DFT-r2SCAN predicts that tetragonal Sr$_2$ZrNbO$_6$ (space group P4/mmm) has a density of states within about 0.2 eV of the Fermi level of 0.222 states/eV per atom.
DFT-PBEsol predicts that orthorhombic Ti$_4$V$_4$CN$_7$ (space group Amm2) (remark: doubtful) has a net moment of 0.10 μB per atom.
DFT-PBE predicts that cubic LiAg$_7$ (space group Fm$\bar{3}$m) has a volume of 17.5 Å³ per atom.
GW (G0W0@PBE) predicts that trigonal CaMg$_2$Bi$_2$ (space group P$\bar{3}$m1) has a computed band gap of 1.08 eV.
DFT-PBEsol gives cuprite cuprous oxide (remark: doubtful) a bulk modulus of 130 GPa. Measurements on Cu2O (Pn-3m) find a bulk modulus of 110 GPa (cuprite, low-temperature limit).
DFT-PBEsol predicts that a sheet of ordered W$_{0.5}$Mo$_{0.5}$S$_2$ has an ionization potential of 5.83 eV.
MACE-MPA-0 (machine-learned potential) predicts that rhombohedral LaGa$_5$Al$_2$O$_{12}$ (space group R3) has an elastic constant C44 of 58.42 GPa, a Poisson's ratio (Hill average) of 0.324, a longitudinal speed of sound in a polycrystal of 6.942 km/s, a transverse speed of sound in a polycrystal of 3.542 km/s and an elastic Debye temperature of 540.9 K.
PET-MAD-S 1.6 (machine-learned potential) predicts that tetragonal RuPdZnPb (space group P4mm) (-1.6% biaxial strain in the (001) plane) has an energy relative to the unstrained cell of 4.932 meV/atom and a mean in-plane stress, positive in tension of -2.865 GPa.
rSCAN predicts that hexagonal Ba$_3$SrTa$_2$O$_9$ (space group P6$_3$/mmc) (remark: doubtful) has a mean electron mass of 1.41 electron masses.
MACE-MPA-0 (machine-learned potential) gives tetragonal NaLaPb$_2$O$_6$ (space group I$\bar{4}$2m) (remark: without LO-TO splitting) a top optical phonon of 635 cm⁻¹.
PET-OMat-S (machine-learned potential) gives InAl2Sb2As (space group P3m1) (remark: without LO-TO splitting) a top optical phonon of 339 cm⁻¹.
MACE-MPA-0 (machine-learned potential) predicts that niccolite (nickel arsenide) has a lowest optical phonon at the zone centre (negative if imaginary) of 96.70 cm⁻¹.
DFT-PBE predicts that rhombohedral Ni$_3$CoN (space group R3m) has a net moment of 0.07 μB per atom.
GFN1-xTB (tight binding) gives monoclinic ordered MoS$_{1.5}$Se$_{0.5}$ (space group P2/m) (remark: doubtful: it relaxed to a cell whose proportions differ from the given one's by over 8%) a volume of 18.5 Å³ per atom.
DFT-PBE predicts that monoclinic VCrH (space group Cm) (+1.5% biaxial strain in the (001) plane) has a volume of 9.2 Å³ per atom.
HSE06@PBE predicts that pyrite-type CdS$_2$ (+3% uniaxial strain along [111]) has a computed smallest direct gap of 2.388 eV.